Calculated properties

elementary step MoF$_5$* → MoF$_4$* + F* on Al-covered Mo(110) with 14.3 preadsorbed Al atoms per nm², slab cell with a surface area of 1.12 nm² / harmonic transition-state theory on rev-vdW-DF2 (remark: this method missed its lab check on clean surfaces' barriers; may be too fast, as any rise to the separated fragments isn't counted) / log10 of the reaction probability per collision from the gas (300 °C): 0.0
Ru self-diffusion along the coincidence interface of Ru(0001) with Ti-terminated TiN(111), coincidence-site match of 16:13 surface cells, θ = 13.9°, TiN strain 0.3%, 0.3% / RPBE (remark: the same calculation in r2SCAN missed its lab check; an idealized interface) / activation energy including any defect formation (along [2-1-10]): 3.70 eV / activation energy including any defect formation (along [01-10]): 3.70 eV / activation energy in the easiest direction minus the bulk's: -1.20 eV
a-Al$_2$O$_3$ on a-InGaZnO$_4$, N on O's site with added H (charge +5; spin moment 1 μB; 3.7 Å into the amorphous InGaZnO4 from the interface; nearest its centre are O at 0.7 Å, H at 1.0 Å and N at 1.0 Å) in a stack / PBEsol on HSE06 geometries (remark: atoms' shifts narrowly missed their lab check; one small model of the interface; includes a wider rearrangement of the stack; an unsure alignment; atoms move off their sites) / initial-state O 1s binding-energy shift caused by the defect (one atom 3.2 Å from the defect's centre): 1.94 eV / initial-state In 3d binding-energy shift caused by the defect (one atom 3.2 Å from the defect's centre): 0.74 eV / initial-state Zn 2p binding-energy shift caused by the defect (one atom 3.3 Å from the defect's centre): 0.68 eV / initial-state O 1s binding-energy shift caused by the defect (one atom 3.4 Å from the defect's centre, the lower in value of 2 sorts there): 0.52 eV / initial-state O 1s binding-energy shift caused by the defect (one atom 3.4 Å from the defect's centre, the higher in value of 2 sorts there): 0.89 eV / initial-state Ga 2p binding-energy shift caused by the defect (one atom 3.4 Å from the defect's centre): 1.25 eV
atomic H adsorbed on Ni/Si-terminated NiSi(111) precovered with 1.9 Me-amd per nm², 1.54 nm² cell, Me-amd: N,N'-dimethylacetamidinate / r2SCAN+rVV10//rev-vdW-DF2 (remark: the same calculation in rev-vdW-DF2 missed its lab check on clean surfaces; the search may have missed a lower arrangement of the layer; the clean surface's cell may differ in width) / change in adsorption energy from the clean surface (positive if weaker): 0.05 eV
SiO$_2$(101) (α-cristobalite, single SiOH: 4.9 nm⁻²), surface O atom (bonded to H and Si, and to Fe of the adsorbate; level with the adsorbate-free surface's top heavy atom) beside the adsorbed product of the step O-H* + Fe(iPr-amd)2 → O-Fe(iPr-amd)* + HiPr-amd (iPr-amd = N,N'-diisopropylacetamidinato), adsorbed at an areal density of 0.61/nm² / r2SCAN on r2SCAN+rVV10 geometries (remark: the product may have lower forms) / Bader charge of O (ground state): -1.48 e
gallium(III) nitride, Mg dopant on a Ga site neighboring a Mn dopant on a Ga site, charge -1, Cs symmetry, local vibrational mode: the highest of 4, mainly a stretch of N-Mg, in a phonon gap / RPBE at r2SCAN's lattice (remark: its lab check passed, but had no case like this) / harmonic wavenumber: 491 cm-1
4H-carborundum, B dopant on a Si site neighboring a Cl dopant on a C site, 4H polytype, charge +1, spin 1/2, on the hexagonal site of C and the quasi-cubic site of Si, about C1 symmetry, nucleus: C with 4 Si at 1.88 to 1.90 Å, 4.4 Å from the atom with the most spin / HSE06 / isotropic ¹³C hyperfine coupling a: 24.1 MHz / axial ¹³C hyperfine coupling b (A∥ = a + 2b): 1.50 MHz / net spin on the atom (in its Voronoi cell): 0.016 electrons / net s spin on the atom (in its PAW sphere): 0.003 electrons / net p spin on the atom (in its PAW sphere): 0.008 electrons
amorphous Ga-Zn oxide (Ga:Zn = 2:1), Zn atom (bonded to 4 O; 3.21 Å from the defect) at interstitial H (charge -1; as H on metal; nearest metals Ga at 1.6 Å, Zn at 1.8 Å, Ga at 2.9 Å, Ga at 3.2 Å and Zn at 3.2 Å) / r²SCAN (remark: such values missed their lab check; a learned potential made the glass; usually not the lowest form at this charge) / quadrupole coupling C_Q of ⁶⁷Zn: -16.7 MHz / field-gradient asymmetry η: 0.76
one CH4 molecule on free-standing monolayer h-BN with a 13-atom hole (the three rings about one B) whose 9 rim atoms each carry one H / r2SCAN+rVV10 (remark: r2SCAN+rVV10 missed its lab check on the few such cases measured) / adsorption energy (in its physisorption well on the way out, negative if bound): -0.210 eV / adsorption energy (in its physisorption well on the way in, negative if bound): -0.204 eV / barrier to pass through the sheet from its deepest physisorption well: 0.046 eV
elemental silicon, substitutional Au dopant neighboring the Si self-interstitial, total magnetic moment 1 μB for q = 0 and 0 μB for q = -1, metastable configuration at q = 0 / HISS (remark: it has rearranged away from the named sites; one charge is never the lowest (negative U); such values missed their lab check) / relaxation energy (charge 0, from the geometry of charge -1): 0.45 eV / relaxation energy (charge -1, from the geometry of charge 0): 0.42 eV
α-Al2O3 in R-3c, Zn on Al's site next to Zr on Al's site, charge 0, atom: Zn with 6 O at 1.91 to 2.30 Å, part of the defect / r²SCAN / Bader charge of Zn (ground state): 1.33 e
bare Ir(111) surface, F atom (bonded to Ta; 3.1 Å above the adsorbate-free surface's top heavy atom; one of 2 alike) of intact adsorbed TaF5, adsorbed at an areal density of 0.98/nm² / r2SCAN+rVV10 / bond length F-Ta: 1.86 Å
amorphous 2:3:1 indium-gallium-zinc oxide, O atom (bonded to 1 In, 2 Ga and 1 Zn; 3.09 Å from the defect) at interstitial H (charge -1; as H on metal; nearest metals Zn at 1.6 Å, Zn at 1.8 Å, In at 2.6 Å, Ga at 3.1 Å and Ga at 3.4 Å) / r²SCAN (remark: not checked against measurements; a learned potential made the glass; usually not the lowest form at this charge; includes a lasting rearrangement of the glass; without the cell's charged background, about 0.2 eV higher per unit of positive charge; with the core hole its sign may differ) / initial-state O 1s binding-energy shift (relative to its element's mean in the defect-free film): 0.74 eV / initial-state O 1s binding-energy shift (relative to the same atom without the defect): 0.07 eV
diamond(100)-(2×1) with H on both atoms of every dimer, one each, etch step (*C)2(*CH)CH + O(g) → (*C)2(*CH)C• + OH(g) (O• taking H), 1.01 nm² slab cell / r2SCAN+rVV10 (remark: not checked against measurements; other bonds change too) / reaction energy (from the separated reactants to the separated products): -0.14 eV / reaction energy (from the separated reactants to the adsorbed products, before desorption): -1.25 eV / desorption energy of the gaseous product: 1.11 eV
InGaZnO$_4$ (amorphous, quench rate = 3 K/ps), O atom (neighbours Zn at 1.88 Å (which has 4 O), Zn at 1.93 Å (4 O), Zn at 2.11 Å (4 O), In at 2.13 Å (3 O); 2.5 Å from the defect) at an O vacancy (charge 0; the missing O was bonded to 2 In and 2 Zn; nearest metals In at 1.9 Å, In at 1.9 Å, Zn at 2.2 Å, Zn at 2.3 Å and Ga at 3.4 Å) / LAK with a full core hole on r2SCAN geometries (remark: such values missed their lab check; a learned potential made the glass) / shift of the onset of the O K-edge absorption (relative to the same atom without the defect): -0.22 eV / shift of the centroid of the O K-edge absorption (relative to the same atom without the defect): -0.05 eV
elementary step Al(C$_2$H$_5$)(CH$_3$O)* → Al(C$_2$H$_5$)* + CH$_3$O* on the Al-terminated D0₂₃-ZrAl$_3$(110) slab / harmonic transition-state theory on optB88-vdW//rev-vdW-DF2 (remark: the same calculation in rev-vdW-DF2 missed its lab check on barriers) / log10 of the forward rate constant in s⁻¹ (200 °C): 5.4 / log10 of the forward rate constant in s⁻¹ (300 °C): 6.6 / log10 of the forward rate constant in s⁻¹ (400 °C): 7.4 / log10 of the backward rate constant in s⁻¹ (300 °C, per site at unit coverages): 8.3
aluminium nitride, Hf dopant on an Al site neighboring a Zn dopant on an Al site, charge +1, spin 1/2, about Cs symmetry, nucleus: N with 4 Al at 1.89 to 1.90 Å, 2.92 Å from the atom with the most spin / DD-PBE0 on HSE06 geometries / isotropic ¹⁴N hyperfine coupling a: 2.58 MHz / axial ¹⁴N hyperfine coupling b (A∥ = a + 2b): 2.75 MHz / quadrupole coupling eQVzz/h of ¹⁴N: 0.34 MHz / net spin on the atom (in its Voronoi cell): 0.048 electrons
oxygen interstitial (O_i) in the vicinity of the monolayer MoS$_2$/a-Al$_2$O$_3$ interface, 0.2 Å into the monolayer MoS2 from interface 1, bonded to 1 S at charge 0, bonded to 1 Al + 1 S at charge -2 / r2SCAN+rVV10 (remark: one site in one model; shallow levels aren't counted; includes a wider rearrangement of the stack) / stable charge across the gap of monolayer MoS2: 0.00 e
substitutional N at the O site in a-InGaZnO with In:Ga:Zn = 4:1:1, on a threefold-coordinated O site with In neighbors at 2.04, 2.09 and 2.12 Å in the pristine host / r²SCAN (remark: a learned potential made the glass; not checked against measurements, and a related check on crystals missed; a single hole may be bound too weakly; one site in one model) / transition level below conduction band (+1/0): 0.12 eV / transition level above valence band (+1/0): 1.14 eV
amorphous SiBCN with 8% H (modelled as Si28B24N54C8H10), reaction Si-C + CH3OH → Si-OCH3 + H-C of one molecule with one Si-C bond, at one 1.77 Å bond picked for a low product, with the attacked Si bonded to 2 N and 1 C, and the leaving C to 1 B and 2 Si at angles of 110° and 117° to the bond / r2SCAN+rVV10 (remark: this method missed its lab check on reaction energies; the glass is a bond-switching model; other bonds change too; this glass's gap and easiest reactions may be those of defects; the molecule splits at another bond first; the attacked bond doesn't fully break) / free energy of reaction (each gas at 1 bar, 25 °C): -2.43 eV / free energy of reaction (each gas at 1 bar, 400 °C): -1.69 eV / free energy of reaction (each gas at 1 bar, 900 °C): -0.75 eV
Ru$_2$Al$_3$ in I4/mmm, no. 139, structure type Os$_2$Al$_3$, shear plane (010), shear direction [100], other σ$_{ij}$ = 0 / r²SCAN (remark: past the first instability in r2SCAN) / volume change (at 35% shear strain): 8.7 %
cubic Y2O3 in Ia-3, Bi on Y's site, charge -1, spin 1/2, on the Y site with 6 O at a mean 2.28 Å, about C3 symmetry, nucleus: O with 3 Y at 2.20 to 2.30 Å and 1 Bi at 2.37 Å, 2.37 Å from the atom with the most spin, mean of 3 alike / r2SCAN on HSE06 geometries (remark: this charge is never the stable one; in a test radical the isotropic part was over 25% off the all-electron value) / isotropic ¹⁷O hyperfine coupling a: -24.9 MHz / axial ¹⁷O hyperfine coupling b (A∥ = a + 2b): -7.09 MHz
rock salt AlN with Si on 8.33% of the cation sites and C on 8.33% of the anion sites, stress-free, one quasi-random Al44Si4C4N44 cell / r2SCAN+rVV10 (remark: not checked against measurements) / lattice constant a: 4.038 Å
amorphous In-Zn oxide (In:Zn = 5:1), In atom (bonded to 6 O; 3.72 Å from the defect) at interstitial H (charge -1; as H on metal; nearest metals In at 1.7 Å, In at 1.8 Å, In at 2.7 Å, Zn at 3.4 Å and Zn at 3.6 Å) / r²SCAN (remark: such values missed their lab check, which had only other elements; a learned potential made the glass; usually not the lowest form at this charge) / quadrupole coupling C_Q of ¹¹⁵In: -172 MHz / field-gradient asymmetry η: 0.75